{"formula": "gas-phase dissociative electron attachment e⁻ + In(MeCp)Me → In(MeCp) + CH3⁻", "xc": "ωB97M-V//ωB97X-D3(BJ)", "remark": "not checked against measurements", "thermochemical threshold energy at 0 K [eV]": 0.20}
{"formula": "gas-phase dissociative ionization e⁻ + RuCpMe(CO)2 → RuCp(CO)2 + CH3⁺ + 2 e⁻", "xc": "ωB97M-V//ωB97X-D3(BJ)", "remark": "not checked against measurements", "thermochemical threshold energy at 0 K [eV]": 12.07}
{"formula": "the gas-phase ion-pair formation e⁻ + SbOBr2 → SbBr2⁺ + O⁻ + e⁻", "xc": "PBE0-D3(BJ)//ωB97X-D3(BJ)", "remark": "not checked against measurements", "thermochemical threshold energy at 0 K [eV]": 9.63}
{"formula": "gas-phase DEA pathway of MnI(CO) with MnI⁻ as the ionic fragment and CO as the neutral fragment", "xc": "ωB97M-V//ωB97X-D3(BJ)", "remark": "not checked against measurements", "thermochemical threshold energy at 0 K [eV]": -1.09}